At the HSE06 on r²SCAN geometries level, a Ga atom (bonded to 5 O; 3.08 Å from the defect) at an O vacancy holding one H (charge -1; as H on metal; the missing O was bonded to 2 In and 1 Zn; nearest metals In at 1.4 Å, In at 2.4 Å, Zn at 2.6 Å, Ga at 3.1 Å and In at 3.7 Å) in underdense amorphous InGaZnO₄ of density 4.75 g/cm³ (remark: such values missed their lab check; a learned potential made the glass; metals trap two of the electrons, and in HSE06 such forms are almost never as stable as charge +1) shows a quadrupole interaction constant C_Q of the ⁷¹Ga nucleus of -17.7 MHz.
According to LAK on r²SCAN geometries, a Ga atom (bonded to 4 O; 3.02 Å from the defect) at interstitial H (charge -1; as a hydroxyl; nearest metals Ga at 2.5 Å, Ga at 2.5 Å, Zn at 2.5 Å, Zn at 2.6 Å and Zn at 2.8 Å) in gallium zinc oxide (amorphous, 1 Ga per 1 Zn) (remark: such values missed their lab check; a learned potential made the glass; metals trap two of the electrons, and in HSE06 such forms are almost never as stable as charge +1) has a quadrupole interaction constant C_Q of the ⁷¹Ga nucleus of -7.3 MHz.
At the LAK on r²SCAN geometries level, a Ga atom (bonded to 5 O; to 4 O without the defect; 3.24 Å from the defect) at an O vacancy (charge +2; the missing O was bonded to 3 Ga; nearest metals Ga at 2.0 Å, Ga at 2.2 Å, Ga at 2.3 Å, Ga at 3.2 Å and Ga at 3.9 Å) in amorphous In-Ga oxide (In:Ga = 1:5) (remark: such values missed their lab check; a learned potential made the glass; the sign means little, as η is near 1) shows a quadrupole interaction constant C_Q of the ⁷¹Ga nucleus of -18.5 MHz.
According to HSE06 on r²SCAN geometries, a Ga atom (neighbours O at 1.89, 1.91, 1.97 and 2.07 Å; H at 1.60 Å; nearest metal Ga at 2.93 Å; 1.6 Å from the defect) at an O vacancy holding two H (charge 0; as two H on metals; the missing O was bonded to 3 Ga; nearest metals Ga at 1.7 Å, Ga at 1.9 Å, Ga at 2.1 Å, Ga at 2.9 Å and Ga at 3.2 Å) in Ga₂O₃ in the amorphous phase (remark: such values missed their lab check; a learned potential made the glass) has a quadrupole interaction constant C_Q of the ⁷¹Ga nucleus of -19.5 MHz and a quadrupolar asymmetry parameter ηQ of 0.48.
According to r²SCAN with semicore states, a Ga atom (bonded to 6 O at 1.86 to 2.20 Å) in indium gallium oxide (amorphous, 1 In per 2 Ga) (defect-free quenched configuration #1) (remark: such values missed their lab check; a learned potential made the glass) has a quadrupole interaction constant C_Q of the ⁷¹Ga nucleus of 30.9 MHz.
According to r²SCAN with semicore states, a Ga atom (bonded to 4 O at 1.82 to 1.88 Å) in amorphous indium gallium zinc oxide with an atomic ratio of In:Ga:Zn = 2:1:1 (defect-free quenched configuration #7) (remark: such values missed their lab check; a learned potential made the glass) has a quadrupole interaction constant C_Q of the ⁷¹Ga nucleus of 11.9 MHz.
At the HSE06 on r²SCAN geometries level, a Ga atom (bonded to 4 O; 3.84 Å from the defect) at an O vacancy (charge +2; the missing O was bonded to 2 Ga and 1 Zn; nearest metals Ga at 2.3 Å, Zn at 2.7 Å, Ga at 3.2 Å, Ga at 3.4 Å and Zn at 3.5 Å) in amorphous indium gallium zinc oxide with an atomic ratio of In:Ga:Zn = 1:3:2 (remark: such values missed their lab check; a learned potential made the glass) shows a quadrupole interaction constant C_Q of the ⁷¹Ga nucleus of -14.7 MHz.
At the HSE06 on r²SCAN geometries level, a Ga atom (bonded to 5 O at 1.83 to 2.14 Å) in amorphous indium gallium zinc oxide with an atomic ratio of In:Ga:Zn = 1:2:1 (defect-free quenched configuration #3) (remark: such values missed their lab check; a learned potential made the glass) shows a quadrupole interaction constant C_Q of the ⁷¹Ga nucleus of -26.3 MHz.